Simulation summary

Q: What does DFT-PBEsol give for Sr2BaSb2 [P-3m1, No. 164] (remark: doubtful)?
A: The average high-frequency dielectric constant is 9.879, the κl,avg (300 K) is 1.542 W/(m·K), the phonon thermal conductivity perpendicular to the c-axis at room temperature is 1.644 W/(m·K), the lattice thermal conductivity parallel to c (300 K) is 1.336 W/(m·K), the lattice thermal conductivity (κxx + κyy + κzz)/3 at room temperature with one isotope per element is 1.544 W/(m·K) and the isotropically averaged refractive index n(λ → ∞) is 3.143.

Q: What does DFT-r2SCAN give for AlCdPSe [R3m, No. 160]?
A: The direction-averaged hole mass mh (harmonic mean) is 0.344 m_e.

Task: estimate the vdW-DF-cx result for SnCuAu2 [R3m, No. 160].
Answer: E_form 0.05 eV/atom

Task: estimate the optPBE-vdW result for PbSiGe2 [C2/m, No. 12] (uniaxial [010] strain of +3%).
Answer: DOS within ~0.2 eV of EF 0.075 states/eV per atom